Computed values

According to HSE12, cubic ReRuRhGe in F-43m, no. 216 has a density of states within about 0.2 eV of the Fermi level of 1.218 states/eV per atom and a mean Fermi velocity of 2.545 10⁵ m/s.